Task: estimate the r²SCAN on HSE06 geometries result for the F–vacancy complex (F_O–V_O) in HZO [Pc] (polar orthorhombic phase, Hf and Zr in alternate (001) planes, charge 0, spin 1/2, on the O site with 2 Hf and 1 Zr at a mean 2.11 Å and the O site with 2 Hf and 2 Zr at a mean 2.19 Å, about C1 symmetry, nucleus: Zr with 6 O at 2.05 to 2.27 Å, 3.53 Å from the atom with the most spin) (remark: hardly checked against measurements for such a metal; the orbital term is left out, and may be large; the isotropic part lacks core polarization; in a test radical the isotropic part was over 25% off the all-electron value).
Answer: ⁹¹Zr anisotropic hyperfine coupling constant b (A∥ = a + 2b) -5.55 MHz

Q: What does RPBE give for coherently strained Ni on Au(100) (remark: the same calculation in r2SCAN+rVV10 missed its lab check on wetting)?
A: The per-atom energy of deposited monolayer 1 relative to the unstrained bulk metal (negative if the film wets the substrate) is 0.95 eV, the layer-resolved formation energy per atom, ML 2, relative to unstrained bulk metal is -0.02 eV, the layer-resolved formation energy per atom, ML 3, relative to unstrained bulk metal is 0.11 eV, the energy per unit area to cover the bare substrate with one monolayer taken from the bulk metal is 1.73 J m-2, the cohesive energy per atom of the first monolayer on the substrate, including film–substrate bonding, vs. free atoms (positive = bound) is 3.18 eV and the burial energy per atom of the first monolayer, below the substrate's top layer is -0.80 eV.

Task: estimate the r²SCAN+rVV10 with HSE06 band edges + a hydrogenic model with r²SCAN's band mass result for an Y substitutional on Ge (Y_Ge) in α-germanium telluride [R3m] (remark: spin-orbit coupling matters here, and is left out; this method missed its lab check).
Answer: charge-state transition level (+1/0) referenced to the VBM 0.72 eV and charge-state transition level (+1/0) under the CBM 0.00 eV

Q: What does r²SCAN ΔSCF give for an O atom (neighbours Ga at 1.93 Å (which has 5 O), In at 2.13 Å (6 O), In at 2.16 Å (6 O), Zn at 2.31 Å (5 O)) in amorphous mixed oxide of indium, gallium and zinc in the atomic proportions 3:1:2 (defect-free, quenched sample 1) (remark: not checked against measurements; a learned potential made the glass)?
A: The O 1s binding energy relative to the average for oxygen in the defect-free film is 0.00 eV.

Task: estimate the r2SCAN result for Ru segregated at the Σ9 (114)[1-10] symmetric tilt grain boundary in bcc Mo (substituting for Mo 1.9 Å from the boundary plane, one solute atom per 0.84 nm²) (remark: this method missed its lab check).
Answer: dopant or impurity segregation energy, bulk Mo substitutional site as zero (negative if trapped) -0.66 eV

Task: estimate the PBEsol result for wurtzite GaN with Ca on 8.33% of the cation sites and Ti on 8.33% of the cation sites ((0001) film at -2% biaxial strain, one quasi-random Ga40Ca4Ti4N48 cell) (remark: not checked against measurements).
Answer: square of the thickness-mode electromechanical coupling factor kt 1.9 %

Q: What does r²SCAN+rVV10//rev-vdW-DF2 give for *CH2CHCCH2 → *CH2CCHCH + *H over Ir(111) (remark: the same calculation in rev-vdW-DF2 missed its lab check)?
A: The transition-state energy relative to the adsorbed reactant is 0.60 eV.

Q: What does DD-RSH-CAM give for an interstitial Ni atom (Ni_i) in GaAl7N8 [Cm] (an ordered alloy) (remark: a lower state may be missing; this method missed its lab check)?
A: The highest stable charge state is 2 e.